{"formula": "SnPbCSi", "sg": "Pm, monoclinic", "case": "4 + 4 superlattice", "xc": "GGA-PBEsol", "enthalpy of formation [eV per atom]": 0.89}
{"formula": "Mn6AgZnN2", "sg": "P4/mmm, tetragonal", "xc": "GGA-PBEsol", "enthalpy of formation [eV per atom]": -0.23}
{"formula": "cubic CsSnBr3", "sg": "Pm-3m, cubic", "xc": "r2SCAN meta-GGA", "remark": "doubtful: it includes the strain energy of another functional's geometry", "enthalpy of formation [eV per atom]": -1.48}
{"formula": "ScAlB2N4", "sg": "P3m1, trigonal", "case": "1 + 1 superlattice", "xc": "PET-OMAD-S (machine-learned potential)", "enthalpy of formation [eV per atom]": -0.93}
{"formula": "ordered MnAs0.5P0.5", "sg": "Pmc21, orthorhombic", "case": "1 + 1 superlattice", "xc": "PET-OMat-S (machine-learned potential)", "enthalpy of formation [eV per atom]": -0.44}
{"formula": "Ag2CoSn", "sg": "Pm, monoclinic", "xc": "r2SCAN meta-GGA", "remark": "doubtful: it includes the strain energy of another functional's geometry", "enthalpy of formation [eV per atom]": 0.24}
{"formula": "Mg3S2Se", "sg": "R3, rhombohedral", "xc": "GGA-PBEsol", "enthalpy of formation [eV per atom]": -1.35}
{"formula": "Mg3P2", "sg": "Pn-3m, cubic", "xc": "MACE-MPA-0+D3(BJ) (machine-learned potential)", "enthalpy of formation [eV per atom]": -0.48, "lab value": "Mg3P2 (Ia-3): formation enthalpy = -464.6 kJ/mol (298 K, relative to white phosphorus)"}
{"formula": "vacancy-ordered double perovskite Cs2SnCl6", "xc": "r2SCAN meta-GGA", "enthalpy of formation [eV per atom]": -1.78}
{"formula": "LiAgGa2O4", "sg": "P3m1, trigonal", "case": "2 + 2 superlattice", "xc": "SevenNet-0 (machine-learned potential)", "enthalpy of formation [eV per atom]": -1.42}
{"formula": "LiCuClBr", "sg": "Pm", "case": "2 + 2 superlattice", "xc": "PBE+D3", "remark": "doubtful: it includes the strain energy of another functional's geometry", "enthalpy of formation [eV per atom]": -1.27}
{"formula": "cubic CsSnCl3", "sg": "Pm-3m, cubic", "xc": "GGA-PBEsol", "enthalpy of formation [eV per atom]": -1.49}
{"formula": "Ba4TeSe3", "sg": "Pm-3m", "xc": "PBE+D3", "remark": "doubtful: it includes the strain energy of another functional's geometry", "enthalpy of formation [eV per atom]": -2.02}
{"formula": "ZrSnSe4", "sg": "P2/m", "xc": "PBE+D3(BJ)", "enthalpy of formation [eV per atom]": -0.79}
{"formula": "Mg3O2Se", "sg": "P-3m1, trigonal", "xc": "GGA-PBEsol", "enthalpy of formation [eV per atom]": -1.96}
{"formula": "In2Al4As4BiP", "sg": "P3m1", "case": "2 + 2 superlattice", "xc": "GGA-PBEsol", "enthalpy of formation [eV per atom]": -0.24}
{"formula": "In3PSb2", "sg": "P3m1, trigonal", "xc": "PET-OMAD-S (machine-learned potential)", "enthalpy of formation [eV per atom]": -0.07}
{"formula": "WFe2Al", "sg": "Fm-3m, cubic", "xc": "GGA-PBE", "remark": "doubtful: it includes the strain energy of another functional's geometry", "enthalpy of formation [eV per atom]": -0.19}
{"formula": "Ti2TaNbCu2Ru2", "sg": "Pmm2", "case": "2 + 2 superlattice", "xc": "r2SCAN meta-GGA", "enthalpy of formation [eV per atom]": -0.27}
{"formula": "ordered ZnSe0.5Te0.5", "sg": "Pmn21, orthorhombic", "xc": "GGA-PBEsol", "enthalpy of formation [eV per atom]": -0.51}
{"formula": "Ti2TaVMo2", "sg": "Imm2, orthorhombic", "case": "1 + 1 superlattice", "xc": "GGA-PBEsol", "enthalpy of formation [eV per atom]": 0.10}
{"formula": "NiVPt", "sg": "P4/nmm, tetragonal", "case": "1 + 1 superlattice", "xc": "GGA-PBEsol", "enthalpy of formation [eV per atom]": 0.17}
{"formula": "AuAgIn2", "sg": "Pmma, orthorhombic", "xc": "GGA-PBE", "remark": "doubtful: it includes the strain energy of another functional's geometry", "enthalpy of formation [eV per atom]": -0.10}
{"formula": "AlInGa2N2As2", "sg": "Pmm2", "case": "2 + 2 superlattice", "xc": "GGA-PBE", "enthalpy of formation [eV per atom]": -0.15}
{"formula": "ordered Cs0.5Na0.5Au", "sg": "P4/mmm, tetragonal", "xc": "DFT-LDA", "enthalpy of formation [eV per atom]": -0.17}
{"formula": "PbZrO3", "sg": "P4mm, tetragonal", "xc": "GGA-PBEsol", "enthalpy of formation [eV per atom]": -2.56}
{"formula": "NiC", "sg": "Cmcm, orthorhombic", "xc": "GGA-PBE", "remark": "doubtful: it includes the strain energy of another functional's geometry", "enthalpy of formation [eV per atom]": 0.58}
{"formula": "LaCeCl6", "sg": "P-6, hexagonal", "xc": "GGA-PBEsol", "remark": "doubtful: it includes the strain energy of another functional's geometry", "enthalpy of formation [eV per atom]": -2.39}
{"formula": "NbCrAlC", "sg": "P63mc", "xc": "PET-OMat-S (machine-learned potential)", "enthalpy of formation [eV per atom]": -0.31}
{"formula": "CsSnBrCl2 perovskite", "sg": "P4/mmm, tetragonal", "xc": "LAK", "remark": "doubtful: it includes the strain energy of another functional's geometry", "enthalpy of formation [eV per atom]": -1.61}
{"formula": "Cs2Cd2Br3Cl3", "sg": "R-3m, rhombohedral", "case": "2 + 2 superlattice", "xc": "r2SCAN meta-GGA", "enthalpy of formation [eV per atom]": -1.67}
{"formula": "FeB-type TiSi", "sg": "Pnma", "xc": "GGA-PBEsol", "enthalpy of formation [eV per atom]": -0.85, "lab value": "formation enthalpy = -39.2 kcal/mol (orthorhombic)"}